Calculated properties

Q: What does r2SCAN+rVV10 give for the reaction O-AlCl2* + H2O2 → O-AlCl(OOH)* + HCl (co-reactant's ligand exchange; following O-H* + AlCl3 → O-AlCl2* + HCl; the grafted Al is bonded to one O and one OH of the surface) on α-cristobalite SiO2(101) with 4.9 single silanols per nm² (1.63 nm² cell)?
A: The ZPE contribution to E_a (from the adsorbed state) is -0.05 eV, the change in zero-point energy from the separated reactants to the transition state is 0.01 eV, the zero-point energy correction to the adsorption energy before reaction is 0.05 eV and the ZPE correction to the reaction energy from separated reactants to separated products is -0.10 eV.

Task: estimate the r2SCAN+rVV10 result for the etch step (*N)2(*NH)Si(NH2) + HBr(g) → (*N)2(*NH)SiBr + NH3(g) (HBr replacing NH2) on β-phase Si3N4(0001) with mixed surface termination, 6.0 NH2 plus 6.0 NH per nm² (1.50 nm² cell) (remark: the saddle covers only a later part of the step).
Answer: ΔE_ZPE for the barrier measured from the adsorbed state -0.01 eV

Q: What does r2SCAN+rVV10 give for the reaction BH3(g) + Cl* → BH2* + HCl(g) (exchange with a surface group; the two bonds swap partners) at a surface Ge atom on chlorine-covered germanium (111) surface (1.25 nm² cell)?
A: The ZPE(TS) − ZPE(adsorbed state) is -0.13 eV, the ΔE_ZPE of the TS with respect to the separated reactants is 0.01 eV, the zero-point energy correction to the adsorption energy before reaction is 0.14 eV and the ZPE correction to the reaction energy, separated reactants → separated products is 0.03 eV.

Q: What does r2SCAN+rVV10 give for the etch step CF3I(g) → CF3 (on 1 O) + I (on 1 Al), with the surface's O-Al and O-Al formed, and O-Al parted (CF3I breaking its C-I bond) on clean amorphous Al2O3 surface (1.11 nm² cell) (remark: one patch of a glass that a learned potential made)?
A: The zero-point vibrational energy (ZPVE) correction to the barrier height from the adsorbed state is -0.01 eV, the ΔE_ZPE of the transition state vs. separated reactants is 0.00 eV, the ZPE correction to the reactant adsorption energy is 0.01 eV and the ΔE_ZPE for forming the product from the separated reactants is 0.03 eV.

Task: estimate the r2SCAN+rVV10 result for the etch step (*Si)(*SiH)Si(OH)2 + H2O(g) + H2O(g) → (*Si)Si(OH)3 + *SiH2 + H2O(g) (H2O breaking the Si-Si chain bond, with a second H2O as the proton's relay; once the site has reacted with 1 H2O) on hydrogen-terminated silicon (110) with one Si-H bond per top-layer atom (1.25 nm² cell).
Answer: zero-point vibrational energy (ZPVE) correction to the barrier height from the adsorbed state -0.10 eV, ΔE_ZPE of the transition state vs. separated reactants 0.08 eV, ZPE correction to the coadsorption energy of both molecules before reaction 0.18 eV and ZPE correction to the reaction energy (separated reactants → separated products) 0.03 eV

Task: estimate the r2SCAN+rVV10 result for the etch step (*Ge)(*Si)(*SiH)Ge(OH) + H2O(g) → (*Si)(*SiH)Ge(OH)2 + *GeH (H2O breaking the Ge-Ge back bond) on Si0.5Ge0.5(100)-(2×1), with one H on each dimer atom (at the Ge that starts bonded to O at 1.81, Si at 2.40, Si at 2.47 and Ge at 2.45 Å, whose 2.45 Å bond breaks, 1.22 nm² cell) (remark: one random arrangement of the alloy).
Answer: zero-point vibrational energy (ZPVE) correction to the barrier height from the adsorbed state -0.12 eV, ΔE_ZPE of the transition state vs. separated reactants -0.05 eV, ZPE correction to the reactant adsorption energy 0.07 eV and ΔE_ZPE for forming the product from the separated reactants 0.00 eV

Task: estimate the r2SCAN+rVV10 result for the reaction H2O(g) + H* → OH* + H2(g) (exchange with a surface group; the molecule's H atom bonds to the surface group's H atom, and the rest of the molecule stays on the surface) at a surface In atom on otherwise uncovered (10-10) surface of InN (1.61 nm² cell).
Answer: ZPE(TS) − ZPE(adsorbed state) -0.11 eV, ΔE_ZPE of the TS with respect to the separated reactants -0.01 eV, zero-point energy correction to the adsorption energy before reaction 0.10 eV and ZPE correction to the reaction energy, separated reactants → separated products -0.11 eV

Q: What does r2SCAN+rVV10 give for the reaction H(g) + CH3* → CH4(g) (abstraction by a radical) at a surface Si atom on otherwise H-passivated 4H-SiC(11-20) (a neighbouring C bears H, 1.07 nm² cell)?
A: The ZPE(TS) − ZPE(adsorbed state) is 0.06 eV, the ΔE_ZPE of the TS with respect to the separated reactants is 0.07 eV and the zero-point energy correction to the adsorption energy before reaction is 0.01 eV.